Task: estimate the r2SCAN with HSE06 band edges result for c-BN (001) with a NbSi2 overlayer (remark: this method failed its lab check).
Answer: n-SBH 3.14 eV and p-SBH 2.64 eV

Task: estimate the r2SCAN+rVV10 with HSE06 band edges result for cubic InSb (110)/chalcopyrite ZnSnSb2 (110) (remark: not checked against measurements).
Answer: VBM of InSb relative to ZnSnSb2 -0.05 eV and CBM of InSb relative to ZnSnSb2 -0.32 eV

Q: What does r2SCAN+rVV10 give for tetragonal TaP (103) grown on tetragonal PrSF (001)?
A: The shortest interatomic distance across the interface is 2.19 Å and the dipole-induced potential shift at the interface is 0.15 eV.

Q: What does r2SCAN+rVV10 give for orthorhombic NiSi (001) grown on monoclinic ScTaO4 (010) (remark: this method failed a lab check: work of separation)?
A: The work of interfacial separation is 1.18 J/m².